DFT results

formula	space group	case	method	remark	result
Sc2Mn2SiGe	Pmn21	-	r2SCAN	not the ground state	ΔHf -0.67 eV/atom
MnTa3	Pm-3n	neutral Ta_Mn, supercell size: 32 atoms	HSE06	-	N(E) within ~0.4 eV of EF 0.770 states/eV per atom
CoGaSc2	-	(110)-oriented film, thickness ~9 Å, Cu replacing the outermost Ga atoms	HSEsol	-	N(E) within ~0.2 eV of EF 0.673 states/eV per atom
ScRh4Ga3	R-3m	-	HSEsol	-	theoretical band gap 0.00 eV